| Formula | Space group | Case | Theory | Remark | Result |
|---|---|---|---|---|---|
| ordered Mg0.125Zn0.875Se | F-43m, #216 | Sn dopant on a Zn site, ordered alloy, 4b site with 4 Se nearest neighbors at an average distance of 2.47 Å, under the growth conditions most favorable for the defect, Δμ_Sn = 0 eV and Δμ_Zn = -0.79 eV relative to the elemental phases | r2SCAN with HSE06 band edges | not checked against measurements | formation energy with Fermi level at valence band top (charge +2) -1.18 eV; formation energy with Fermi level at valence band top (charge +1) -0.09 eV; formation energy with Fermi level at valence band top (charge 0) 1.43 eV; formation energy with Fermi level in mid gap 1.16 eV |
| TiAl3 | I4/mmm, #139 | free-standing (101) nanofilm (thickness 2.88 nm), D0₂₂ structure, 33 atomic layers, Al-terminated on both faces with the cut 0.87 Å above the next Al layer | RPBE on rescaled r2SCAN geometries | this method missed its lab check on elements' work functions | work function 3.95 eV |
| clean (100) surface of copper | - | Cl atom (in Cl5Si2; bonded to Si; Cl-Si 2.09 Å; one of 2 alike) of reacted Si2Cl6 (split into Cl5Si2 (on Cu) and Cl (on Cu)), adsorbate coverage of 0.99 per nm² | PBEsol ΔSCF on r2SCAN+rVV10 geometries | its lab check passed, but had no case like this; other products may be lower | core-level Cl 2p3/2 binding energy (from the Fermi level, calibrated to one measured line) 199.00 eV |
| HfSiO4 | I41/amd | Al on Si's site next to N on O's site, charge +1, spin 1/2, about C1 symmetry, nucleus: Si with 4 O at 1.60 to 1.75 Å, 2.55 Å from the atom with the most spin | HSE06 | this charge is never the stable one; the isotropic part lacks core polarization | principal ²⁹Si hyperfine value (smallest in size) -21.5 MHz; principal ²⁹Si hyperfine value (middle in size) -22.4 MHz; principal ²⁹Si hyperfine value (largest in size) -31.4 MHz |